Simulation summary

formula  symmetry  case  theory  remark  result
interstitial Mg atom in a-SiOₓ (x = 1.5)  -  q = 0 e, averaged over the simulation cells  PBEsol on r2SCAN geometries  not checked against measurements; the glass is a bond-switching model; charge or spin leaves the guest in some cells; an electronic state is unsure; a lower path may be missing  barrier to migrate 10 Å from its lowest site 2.35 eV
zirconium trialuminide (101) surface  I4/mmm, #139  outer planes as cut: Al/Al/Zr/Al at depths of 0.0/0.5/1.0/1.5 Å, axes: 4.0 × 4.0 × 17.3 Å  rev-vdW-DF2  not checked against measurements  surface energy (at mid-range chemical potentials) 1.78 J/m²; surface energy (Al-poor limit) 1.73 J/m²; surface energy (Al-rich limit) 1.82 J/m²
SiHI₃* → SiI₃* + H* on the Si-terminated tetragonal MoSi₂(112) surface  -  -  RPBE//rev-vdW-DF2  a pose with a barely broken bond is lower; further bonds break past the saddle; the reactant is unbound in this method, so this means little  activation barrier from the adsorbed reactant 0.24 eV
CHNC(CH₃)NC(a) → CNC(CH₃)NC(a) + H(a) on the Ru(0001) facet  -  -  rev-vdW-DF2  not checked against measurements  reaction energy (each species adsorbed separately) -0.25 eV
α-cristobalite SiO2(101) with 4.9 single silanols per nm²  -  N atom (in C10H29N4Ta; bonded to H, 2 C and Ta; donating an H bond to O; one of 2 alike) of reacted Ta(NtBu)(NMe2)3 (turned into C10H29N4Ta (with H2 from the slab, on O)), coverage 0.61 per nm²  PBEsol ΔSCF on r2SCAN+rVV10 geometries  not checked against measurements; other products may be lower  core-level N 1s binding-energy shift (relative to N bonded to 2 C and Ta in gaseous Ta(NtBu)(NMe2)3) 2.19 eV
2H-tungsten(IV) selenide  -  Zn-on-W substitution (Zn_W), optimal growth conditions for doping, Zn at -1.66 eV and W at -1.83 eV on a chemical-potential scale where the pure elements are 0  r2SCAN+rVV10 with HSE06 band edges  a lower state may be missing; not checked against measurements  formation energy with Fermi level at valence band top (charge -3) 6.99 eV
(110) face of bare tungsten  -  ordered monolayer of the alcohol C12H26O (R-OH → RO* + ½ H2, R = dodecyl), molecules packed at 3.54 per nm², 1 to a cell  optB88-vdW on rev-vdW-DF2 geometries  this kind of calculation missed its lab check; such changes were mostly too negative; noisy by about 0.05 eV  change in work function on coating -2.09 eV
reaction Ti(N(CH3)2)* → Ti(CH3NCH2)* + H* on N/Ti-terminated TiN(100)  -  -  rev-vdW-DF2  this method missed its lab check; the barrier may be too low, as DFT didn't follow the whole path; the top lies below the separated reactants or products  activation barrier from the adsorbed reactant 0.44 eV
the gas-phase dissociative ionization e⁻ + SeMe(vinyl) → Se(vinyl)⁺ (rearranged) + CH3 + 2 e⁻  -  -  CCSD(T)//ωB97X-D3(BJ)  not checked against measurements; a ground state's spin is unsure  thermochemical threshold energy at 0 K 11.05 eV
gas-phase dissociative ionization e⁻ + AlMe2(O2CH) → AlMe(O2CH)⁺ + CH3 + 2 e⁻  -  -  ωB97M-V//ωB97X-D3(BJ)  not checked against measurements  thermochemical threshold energy at 0 K 9.97 eV
isolated neutral Zn–Xe diatomic system  -  state: lowest found, energy reference: free atoms  scalar-relativistic ωB97M-V  not checked against measurements  interaction energy (1.3 Å apart) 51.61 eV; interaction energy (1.4 Å apart) 35.62 eV; interaction energy (1.5 Å apart) 24.89 eV; interaction energy (1.6 Å apart) 17.59 eV; interaction energy (1.8 Å apart) 9.091 eV; interaction energy (2 Å apart) 4.942 eV
gaseous Ru(CNMe)⁻  -  doublet, anion of: (methyl isocyanide)ruthenium  B2GP-PLYP-D3(BJ)//ωB97X-D3(BJ)  spin-contaminated  electronic energy of the quartet relative to the doublet 0.65 eV
B at the Mo(001)/TiN(001) coincidence interface  -  0.79 nm² of interface per solute atom, surface cell ratio 8:9, relative rotation 45°, residual TiN strain -0.7% / -0.7%  RPBE  not checked against measurements; an idealized interface, with no sites tried inside the TiN  segregation energy from an interstitial site in bulk Mo (negative if bound) (most stable site) -2.62 eV
alpha-Al2O3  R-3c  vacancy of O next to interstitial H, charge 0, spin 1/2, about C1 symmetry, nucleus: Al with 1 H at 1.65 Å and 5 O at 1.85 to 2.00 Å, 3.43 Å from the atom with the most spin  DD-PBE0 on HSE06 geometries  this charge is never the stable one  quadrupole coupling eQVzz/h of ²⁷Al -6.14 MHz; net spin on the atom (in its Voronoi cell) 0.044 electrons
HfRh₃B  Pm3̄m, #221  r2SCAN-relaxed structure  r2SCAN + Boltzmann transport with a constant mean free path  this method missed its lab check; its Fermi surface is small, so slight doping could change this greatly; it has a gap, or nearly one, in some functional, so may be no metal; the mean Hall coefficient's sign depends on the scattering that is assumed; the bands' parts of the mean Hall coefficient nearly cancel, so unequal scattering could change even its sign  ordinary weak-field Hall coefficient at 295 K (negative if electron-like) -160 ×10⁻¹⁰ m³/C
amorphous Si3N4 with 4.3 NH2 and 4.3 NH per nm²  -  Cl atom (no bond to the surface; accepting 3 H bonds from N) of reacted HCl (split into Cl (with no bond to the surface) and H (on N)), coverage 0.86 per nm²  HSE06 ΔSCF on r2SCAN+rVV10 geometries  its lab check passed, but had no case like this; one small patch, and a learned potential made the glass; the surface is metastable, as it has a lower form; other products may be lower  core-level Cl 2p3/2 binding energy (from the vacuum level of the adsorbate-free surface, calibrated to one measured line) 200.79 eV